Calculated properties

PbCl2, sheet, +1.5% biaxial strain in its plane
functional: HSE06
calculated direct band gap: 4.768 eV

Al₂PAs (P3m1)
functional: HSE06
calculated direct band gap: 2.616 eV

ZrSSe, sheet, +2% biaxial strain in its plane
functional: LDA
calculated direct band gap: 1.173 eV

Sn2PtS4Se2 (P3m1)
functional: optB88-vdW
remark: doubtful: the gap is so narrow that the bands may be crossed or inverted
calculated direct band gap: 0.921 eV